r²SCAN gives Y4Co7Sn6 in Im-3m a N(EF) including spin-orbit coupling of 0.40 per eV per atom.
r²SCAN+rVV10 gives La4BiSb2N2 in C2/m a N(EF) including spin-orbit coupling of 0.19 per eV per atom.
r²SCAN+rVV10 predicts that AgPtSe4 in Imma has a N(EF) including spin-orbit coupling of 0.32 per eV per atom.
r²SCAN+rVV10 predicts that RbK2SnSb3 in Cm has a N(EF) including spin-orbit coupling of 0.016 per eV per atom.
r²SCAN gives Hf2ZrPd4P4 in Pm a N(EF) including spin-orbit coupling of 0.10 per eV per atom.
r²SCAN gives TiRuOsSi in F-43m a N(EF) including spin-orbit coupling of 0.003 per eV per atom and a SOC-corrected cohesive energy of 6.62 eV atom⁻¹.
r²SCAN gives Ba4PdSn in C2/c a N(EF) including spin-orbit coupling of 0.67 per eV per atom.
r²SCAN gives La2IrPtZn in P4/nmm a N(EF) including spin-orbit coupling of 0.43 per eV per atom and a SOC-corrected cohesive energy of 4.95 eV atom⁻¹.
r²SCAN predicts that WPd3Cu2 in P4/mmm has a N(EF) including spin-orbit coupling of 0.55 per eV per atom.
r²SCAN gives Ag2MnSb2S6 in C2/m a N(EF) including spin-orbit coupling of 0.34 per eV per atom.
r²SCAN predicts that Ta5VMo6 in Immm has a N(EF) including spin-orbit coupling of 0.60 per eV per atom.
r²SCAN+rVV10 predicts that Ca4LaTe5 in I4/mmm has a N(EF) including spin-orbit coupling of 0.19 per eV per atom.
r²SCAN predicts that WNiIr in Imm2 has a N(EF) including spin-orbit coupling of 0.65 per eV per atom and a SOC-corrected cohesive energy of 6.38 eV atom⁻¹.
r²SCAN predicts that BaCa2Au2 in I4/mmm has a N(EF) including spin-orbit coupling of 0.59 per eV per atom.
r²SCAN predicts that TaNb2Rh5 in Pbam has a N(EF) including spin-orbit coupling of 0.81 per eV per atom and a SOC-corrected cohesive energy of 6.32 eV atom⁻¹.
r²SCAN predicts that NaReO2F2 in Cmcm has a N(EF) including spin-orbit coupling of 0.18 per eV per atom.